MoN(PF3)3 on Mo/N-terminated β-Mo2N(001) by rev-vdW-DF2 (remark: the program warned about an electronic state) -> shortest interfacial Mo–N bond, adsorbate Mo to surface N 2.21 Å, shortest adsorbate-surface Mo-Mo bond length 2.66 Å, shortest interfacial F–Mo bond, adsorbate F to surface Mo 2.27 Å, shortest interfacial N–Mo bond, adsorbate N to surface Mo 2.02 Å, r_max(Mo–P), adsorbate-internal bonds 2.32 Å, r_max(F–P), adsorbate-internal bonds 1.73 Å
MoO2Cl2 adsorbed on GaN(0001), with NH2 on three in four of the top Ga atoms and NH3 on the rest, coverage 0.95 per nm², intact by r²SCAN+rVV10 (remark: the slab has an unscreened polarization field) -> closest bonding distance of adsorbate Mo to surface N 2.34 Å, shortest donor-H-to-acceptor distance in N-H···O hydrogen bonds from the surface 1.94 Å, largest Mo-Cl bond length change, adsorbed minus free molecule 0.109 Å, largest Mo-O bond length change, adsorbed minus free molecule 0.019 Å